molybdenum tetrachloride (MoCl4) (space group #162) by r2SCAN+U+rVV10 -> total magnetic moment per atom 0.00 μB per atom
sodium hexatitanate (Na2Ti6O13) (space group #12) by r2SCAN -> ⟨V_Bader⟩(Na) 10.0 Å3, ⟨V_Bader⟩(Ti) 7.0 Å3, ⟨V_Bader⟩(O) 14.7 Å3